We ran DFT-PBEsol on a neutral N interstitial in GaAlNP (space group Pmm2) (32-atom cell) (remark: doubtful) and found that its average DOS within approximately ±0.4 eV of the Fermi level is 0.102 states/eV per atom.

When Mo4BCP2 (space group P-3m1) is calculated with DFT-PBEsol, the average DOS within approximately ±0.4 eV of the Fermi level is 0.671 states/eV per atom.

We ran DFT-PBEsol on TiHf3N4 (space group Pmmm) and found that its average DOS within approximately ±0.4 eV of the Fermi level is 0.328 states/eV per atom.

We ran WC on S substituting for N in Ga2NP (space group P3m1) (under -2% of biaxial strain in the (0001) plane, 25% S) and found that its average DOS within approximately ±0.4 eV of the Fermi level is 0.137 states/eV per atom.

When Al9Sr2Ba3 (space group R3m) is calculated with LAK, the average DOS within approximately ±0.4 eV of the Fermi level is 0.401 states/eV per atom.

When PbSnAl2Y4Si4 (space group P-1) is calculated with DFT-r2SCAN, the average DOS within approximately ±0.4 eV of the Fermi level is 0.369 states/eV per atom.

We ran DFT-PBEsol on a Ge substitutional on In in SbIn2Bi3 (space group P-6m2) (on 1 of 8 sublattice sites) and found that its average DOS within approximately ±0.4 eV of the Fermi level is 0.560 states/eV per atom.

When a neutral Mo vacancy (site 1 of 2) in NbWMo2S8 (space group Pmm2) (24-atom cell) is calculated with GFN1-xTB (tight binding), the average DOS within approximately ±0.4 eV of the Fermi level is 0.563 states/eV per atom.

We ran DFT-PBE on Ti4Mn2BeOs (space group P4/mmm) (remark: doubtful) and found that its average DOS within approximately ±0.4 eV of the Fermi level is 0.822 states/eV per atom.

We ran DFT-PBE on a F substitutional on O (site 3 of 4) in Ir3CaSrO8 (space group R3m) (on 1 of 16 sublattice sites) and found that its average DOS within approximately ±0.4 eV of the Fermi level is 0.443 states/eV per atom.

When Ga substituting for Ge (site 2 of 4) in Ge3C (space group P-4m2) (8.33% Ga) is calculated with DFT-PBE, the average DOS within approximately ±0.4 eV of the Fermi level is 0.124 states/eV per atom.

When MnMg6LiO8 (space group P4/mmm) is calculated with DFT-PBE, the average DOS within approximately ±0.4 eV of the Fermi level is 0.044 states/eV per atom, the spin polarization near the Fermi level is 47.35 % and the maximum local spin moment is 3.612 μ_B.

When a Bi substitutional on Sn in SnTiSe4 (space group P2/m) (on 1 of 4 sublattice sites) is calculated with rev-vdW-DF2, the average DOS within approximately ±0.4 eV of the Fermi level is 0.356 states/eV per atom.

When NbTa3C4 (space group R-3m) is calculated with DFT-PBE, the average DOS within approximately ±0.4 eV of the Fermi level is 0.329 states/eV per atom.

We ran DFT-PBEsol on Hf4C3N (space group Pm-3m) and found that its average DOS within approximately ±0.4 eV of the Fermi level is 0.176 states/eV per atom, its highest zone-center phonon frequency of the computed cell is 593.2 cm-1 and its mixing enthalpy with respect to Fm-3m HfC and Fm-3m HfN is -54.90 meV per atom.

We ran revPBE on Y2Mg8CaBa (space group P3m1) and found that its average DOS within approximately ±0.4 eV of the Fermi level is 0.875 states/eV per atom.

We ran DFT-r2SCAN on ZnCuS2 (space group P-4m2) and found that its average DOS within approximately ±0.4 eV of the Fermi level is 0.556 states/eV per atom.

We ran DFT-r2SCAN on a Ge substitutional on Al (next to 6 Al and 6 V) in Al2V3TiC2 (space group P3m1) (on 1 of 8 sublattice sites) and found that its average DOS within approximately ±0.4 eV of the Fermi level is 0.511 states/eV per atom.

When a Cl substitutional on S (site 3 of 3) in ReMoS3Te (space group P3m1) (16.7% Cl-doped) is calculated with r2SCAN+rVV10, the average DOS within approximately ±0.4 eV of the Fermi level is 0.463 states/eV per atom.

We ran DFT (LDA) on Sb substituting for Si (next to 1 Co and 3 Ni) in Co2NiSi6 (space group P-3m1) (1 in 24) and found that its average DOS within approximately ±0.4 eV of the Fermi level is 0.228 states/eV per atom.

When As substituting for Ge (next to 3 Ge and 1 Sn) in SnGe2 (space group P3m1) (1 in 16) is calculated with r2SCAN+SOC, the average DOS within approximately ±0.4 eV of the Fermi level is 0.117 states/eV per atom.

We ran SCAN on TiTaWN3 (space group P3m1) and found that its average DOS within approximately ±0.4 eV of the Fermi level is 0.253 states/eV per atom.

When W3Ge2Si4 (space group Fmm2) is calculated with rSCAN, the average DOS within approximately ±0.4 eV of the Fermi level is 0.137 states/eV per atom.

We ran DFT-r2SCAN on a neutral missing Ru atom (next to 4 Al and 4 Ru) in AlRu3 (space group Fm-3m) (supercell size: 32 atoms) and found that its average DOS within approximately ±0.4 eV of the Fermi level is 1.065 states/eV per atom.